MnNaSi2O6 (space group C2/c); Boltzmann equation in r2SCAN+U (remark: without scattering by spins); κ_lat anisotropy ratio (max/min) at 300 K from BTE calculations using r2SCAN with a Hubbard U correction 1.62; lattice thermal conductivity along the least conductive direction at 300 K (BTE, r2SCAN+U) 6.38 W/(m K); average lattice thermal conductivity at 300 K from the Boltzmann transport equation with r2SCAN+U 8.01 W/(m K); orientationally averaged lattice contribution to the thermal conductivity for a crystallite size of 50 nm at 300 K (DFT+U, r2SCAN functional) 4.8 W/(m K)
In2Ti5C3 (space group R-3m); r2SCAN; E_form -0.85 eV/atom
Sn2ZnCaAs4 (space group I-4); r2SCAN+rVV10, from the elastic constants; longitudinal elastic wave velocity of the polycrystalline aggregate 3.91 km s⁻¹; shear-wave speed in the polycrystal 1.72 km s⁻¹; θ_D from the elastic constants C_ij 189 K
PdSiS3 (space group C2/m); r2SCAN with the gap of HSE06, with independent particles; extinction coefficient k of the film at 365 nm 0.53; film refractive index at 365 nm 3.21
Ca4As2S (space group I-42d); r2SCAN+rVV10; E_form -1.69 eV/atom
Cd4BeSe5 (space group I-4); r2SCAN+rVV10; r2SCAN phonon thermal conductivity in the a direction at 300 K from Boltzmann transport theory 4.14 W/(m K); κ_ph(300 K) parallel to b from the Peierls–Boltzmann equation at the r²SCAN level 4.14 W/(m K); lattice thermal conductivity along the c axis at 300 K (BTE, r2SCAN) 3.33 W/(m K); mean free path above which phonons carry half of the heat at 300 K (Boltzmann transport, r²SCAN) 166.2 nm; direction-averaged phonon thermal conductivity of the isotopically pure crystal at 300 K from the Boltzmann transport equation with r2SCAN 3.91 W/(m K); four-phonon scattering fraction for heat-carrying modes at 300 K from the Boltzmann transport equation with r2SCAN 17.6 %
Ba3MnO5 (space group I4/mcm); r2SCAN+U; largest site-resolved magnetic moment 2.36 Bohr magnetons; net magnetization 0.00 T; magnetic energy difference ΔE = E_other − E_FM (lowest-energy other order) -3 meV per magnetic atom
Y3P2Se (space group P-3m1); r2SCAN; r2SCAN electron-phonon resistivity at 300 K in the lowest-resistivity direction, including any SOC correction 12.92 μΩ cm
Al4FeSi (space group I4/mcm), (001)-oriented surface, no spin; r2SCAN; surface formation energy 1.58 J m-2
Hf3MoN6 (space group Cmc21); r2SCAN; r2SCAN phonon thermal conductivity in the a direction at 300 K from Boltzmann transport theory 6.79 W/(m K); κ_ph(300 K) parallel to b from the Peierls–Boltzmann equation at the r²SCAN level 4.35 W/(m K); lattice thermal conductivity along the c axis at 300 K (BTE, r2SCAN) 7.32 W/(m K); mean free path above which phonons carry half of the heat at 300 K (Boltzmann transport, r²SCAN) 46.0 nm; direction-averaged phonon thermal conductivity of the isotopically pure crystal at 300 K from the Boltzmann transport equation with r2SCAN 6.18 W/(m K); four-phonon scattering fraction for heat-carrying modes at 300 K from the Boltzmann transport equation with r2SCAN 4.5 %
Nb2ZrC3 (space group P-3m1); r2SCAN; α²F-weighted log-average phonon energy from r2SCAN 29.0 meV; clean-limit London penetration depth (r2SCAN) 47 nm; coherence length ξ of the defect-free superconductor calculated with the r2SCAN functional 64 nm; relative width of the superconducting gap distribution on the Fermi surface (r2SCAN functional) 21 %; twice the first moment of the Eliashberg function α²F(ω) in r2SCAN 1247 meV²
AlGa3P4 (space group P-43m); r2SCAN; mean atomic volume 20.3 A^3/atom